compound  space group  case  functional  remark  result  experiment
CrW₂  Cmcm  (001)-oriented surface, 8.7 Å thick film  MS-PBEl  -  vacuum work function 4.75 eV  -
Ta₄W₃  Cm  (010)-oriented surface, 6.4 Å thick film  HSEsol  -  near-Fermi-level density of states (DOS, window half-width ≈ 0.2 eV) 0.757 states/eV per atom  -
double perovskite Ba₂DyO₆Sb  -  Mo at the Sb position, 1 out of 4  GGA-PBEsol  -  spin polarization P close to the Fermi level -96.16 %; total spin moment ms of the cell 19 μ_B  -
AsBiTe₂Y₄  P2/m  neutral vacancy on the Bi sublattice, calculated in a cell of 32 atoms  vdW-DF-cx  -  near-Fermi-level density of states (DOS, window half-width ≈ 0.4 eV) 0.477 states/eV per atom  -
LaP₂Rh₂  I4/mmm  (100)-oriented surface, 4.1 Å thick film  r2SCAN+SOC  doubtful: it includes the strain energy of another functional's geometry  surface energy 1.51 J/m^2  -
Ba₂HfLaO₆  C2/m  Zr at the Hf position, 1 out of 4  HSE  -  energy of substitution 0.19 eV  -
PdZn5  P-62m  -  PET-OMAD-S (machine-learned potential)  -  mean atomic volume 13.7 Å³/atom  -
CrNbRuTa  P4mm  (110)-oriented surface, 8.7 Å thick film  MS-PBEl  doubtful: the cells may be in different spin or electronic states, so their differences needn't come from the stated change  near-Fermi-level density of states (DOS, window half-width ≈ 0.2 eV) 0.923 states/eV per atom  -
Be₂CdHgTe₄  I-4  neutral vacancy on the Hg sublattice, 40-atom cell, chemical potentials of the pure elements  r²SCAN  -  formation energy E_f 2.09 eV  -
In₂O₃  R-3  (11-20)-oriented surface, 11.1 Å thick film  TM  -  calculated Eg^dir 1.176 eV  bulk In2O3 (Ia-3): optical gap = 3.7 eV
CoCr₃Te₈  C2/m  -  HSE  -  magnetic moment 0.68 μB per atom  -
PSe₂Ti₂  R-3m  -  LDA  -  calculated band gap 0.00 eV  -
β-Y2Si2O7  C2/m  W substituting for Si, 1 in 6  GGA-PBEsol  -  calculated max. energy gap near EF 3.698 eV; calculated electronic gap between occupied and empty levels 0.748 eV  -
KIrF6  R-3m  -  r²SCAN  doubtful  conduction-band effective mass 6.19 m₀  -
Co₂CrFe  I-4m2  (100)-oriented surface, 6.9 Å thick film  GGA-PBEsol  doubtful  near-Fermi-level density of states (DOS, window half-width ≈ 0.2 eV) 1.233 states/eV per atom; spin polarization P close to the Fermi level -40.61 %; largest on-site spin moment 2.672 μ_B  -
PtAl4Si  R-3m  (10-10) surface, 7.3 Å film  N12  -  near-Fermi-level density of states (DOS, window half-width ≈ 0.2 eV) 0.371 states/eV per atom  -